First-principles data

DFT-PBEsol run on tetragonal BaCa2Zn (space group P4/mmm) finished: bulk modulus = 19 GPa
MACE-MPA-0 (machine-learned potential) run on CoCuNi2 (space group P2/m) finished: bulk modulus = 187 GPa
DFT-PBEsol run on tetragonal WRuNi2 (space group I4/mmm) finished: bulk modulus = 292 GPa
DFT-PBEsol run on ZnCd2HgSe4 (space group Pmm2) finished: bulk modulus = 54 GPa
SevenNet-0 (machine-learned potential) run on monoclinic K3YLu2Te6 (space group C2/m) finished: bulk modulus = 24 GPa
PET-OMat-S (machine-learned potential) run on monoclinic In2AlGaN2Sb2 (space group Pm) finished: bulk modulus = 38 GPa
DFT-PBEsol run on monoclinic NaLi3Sr2Te4 (space group Cm) finished: bulk modulus = 30 GPa
PET-MAD-S 1.6 (machine-learned potential) run on tetragonal Pd8Zn (space group I4/mmm) finished: bulk modulus = 168 GPa
PET-MAD-S 1.6 (machine-learned potential) run on monoclinic Y4PSbBi2 (space group P2/m) finished: bulk modulus = 58 GPa
MACE-MPA-0+D3(BJ) (machine-learned potential) run on CsAuSe2O8 (space group P-1) finished: bulk modulus = 18 GPa
DFT-PBEsol run on W4Ag (space group I4/mmm) finished: bulk modulus = 251 GPa
PET-MAD-S 1.6 (machine-learned potential) run on cubic Cs2ZnPbCl6 (space group Fm-3m) finished: bulk modulus = 32 GPa
SevenNet-l3i5 (machine-learned potential) run on orthorhombic ZnGaPO (space group Pca21) finished: bulk modulus = 83 GPa
DFT-HSE06 run on rhombohedral Ti3Te2Se (space group R32) finished: bulk modulus = 109 GPa
PET-OMat-S (machine-learned potential) run on orthorhombic TaV2Si6 (space group C222) finished: bulk modulus = 174 GPa
DFT-PBEsol run on orthorhombic TiNbZn (space group Imm2) finished: bulk modulus = 143 GPa